GaAlSe3 (gallium aluminum selenide) in Cm, (010) facet, 3.8 Å thick by vdW-DF (remark: doubtful: it includes the strain energy of another functional's geometry) → surface energy 0.23 J/m²
ZrWS4 in P-6m2, In substituting for Zr, 1 in 4 by GFN1-xTB (tight binding) (remark: doubtful: it relaxed to a cell whose proportions differ from the given one's by over 8%) → density of states within about 0.4 eV of the Fermi level 0.214 states/eV per atom
Al3Ga2As3Sb2 in Cm, neutral Sb monovacancy (VSb) (next to 4 Al), cell size N_atoms = 30 by PBE0 (remark: doubtful) → net spin moment of the cell 0.000 μB, largest spin moment on one atom 0.001 μB
Ta3CN2 in R32, Ti dopant on a Ta site (TiTa), substitution level 1/12 by DFT (r2SCAN) → lattice constant a 5.142 Å, lattice constant c 8.573 Å, mean distance from the doped site to its 6 nearest neighbours 2.231 Å, change in volume per atom -0.629 %
TiVO4 (titanium vanadium oxide) in P-421m, (100) facet, 9.1 Å thick by r2SCAN+rVV10 → magnetic moment 0.17 μB per atom
GaAlN2 (gallium aluminum nitride) in P3m1, (11-20) facet, 6.3 Å thick by DFT (PBEsol) → surface energy 2.11 J/m²
rock-salt lead(II) selenide in Fm-3m, neutral Se monovacancy (VSe), 32-atom simulation cell, Pb-rich chemical potentials by LAK (remark: doubtful: it includes the strain energy of another functional's geometry) → formation energy 0.92 eV
t-zirconium dioxide, neutral O monovacancy (VO), cell size N_atoms = 24 by HSE06@PBE → computed widest gap near the Fermi level 3.760 eV, computed gap between filled and empty levels 1.976 eV; vs measured: undoped ZrO2 (tetragonal, P42/nmc): band gap = 5.8 eV
Sr2H3NO6 in P-62m by HSEsol → computed band gap 4.49 eV
Ru4Al3Ge (ruthenium aluminum germanide) in Im-3m by DFT (PBE) → density of states within about 0.4 eV of the Fermi level 0.602 states/eV per atom, shear modulus (Hill average) 106.9 GPa, Young's modulus (Hill average) 274.4 GPa, highest zone-centre vibration of the computed cell 340.2 cm⁻¹, energy of mixing from RuGe and RuAl in the Pm-3m structure -34.18 meV/atom, Poisson's ratio (Hill average) 0.284
PbS, sheet by revTPSS → electron affinity 2.69 eV
LiAgF2 in I-42d by DFT (PBE) → formation energy -1.94 eV per atom
Ba2SrTi3O9 (barium strontium titanium oxide) in P4mm, Ga dopant on a Ti site (GaTi) (site 3 of 3), substitution level 1/6 by DFT (PBE) (remark: doubtful: the moment doesn't fit the electron count, so bands are partly filled on this k-mesh) → net spin moment of the cell 0.517 μB, largest spin moment on one atom 0.063 μB
Al2TeSe in R3m, sheet, 2 layers by DFT-LDA → computed smallest direct gap 1.685 eV
B20 cobalt monosilicide in P213, neutral C interstitial (C_{i}), 32-atom simulation cell, Co-rich chemical potentials by DFT (PBE) (remark: doubtful: it includes the strain energy of another functional's geometry) → formation energy 4.82 eV
Au2O3 in Fdd2, (010) surface, 12.8 Å film by DFT-LDA → electron affinity 6.62 eV
β-indium monoselenide, 2D form, 2 ML by SevenNet-0+D3(BJ) (machine-learned potential) → cleavage energy 0.29 J/m²
(11-20)-oriented PbMgSeTe surface in R3m, 6.4 Å thick by PET-MAD-S 1.6 (machine-learned potential) → surface energy 0.50 J/m²
SnGeO4 in Pc by DFT (r2SCAN) → lattice constant a 5.182 Å, lattice constant b 7.781 Å, lattice constant c 5.026 Å
molybdenite (molybdenum disulphide) in P63/mmc, Fe dopant on a Mo site (FeMo), substitution level 1/8 by DFT (PBEsol) (remark: doubtful: it includes the strain energy of another functional's geometry) → substitution energy 2.92 eV
antimony selenobromide (SbSeBr) in Pnma, neutral Sb monovacancy (VSb), cell size N_atoms = 24 by DFT-LDA (remark: doubtful) → net spin moment of the cell 0.333 μB, largest spin moment on one atom 0.069 μB
NaLiCr2F8 (sodium lithium chromium fluoride) in Immm, Pb dopant on a Cr site (PbCr), substitution level 1/6 by DFT (r2SCAN) → net spin moment of the cell 14 μB, largest spin moment on one atom 2.378 μB
TiV7Al4C4 in Pm by DFT (PBEsol) → density of states within about 0.4 eV of the Fermi level 0.518 states/eV per atom
(001)-oriented CrB-type niobium monoboride surface, 9.5 Å thick by DFT (PBE) → work function 3.39 eV; vs measured: NbB (Cmcm): work function = 3.58 eV (extrapolated to 0 K from linear high-temperature dependence)